Computed values

[GGA-PBE] tetragonal ordered Rb0.5K0.5Cl(110) surface (space group P4/mmm), t_film = 9.8 Å: surface formation energy = 0.11 J/m²
[GGA-PBE] Pt2Pd6SiGe7 (space group Cm) (remark: doubtful: it includes the strain energy of another functional's geometry): mixing energy relative to PtPd3Si4 and PtPd3Ge4 in the Cmc21 structure = 2.416 meV/atom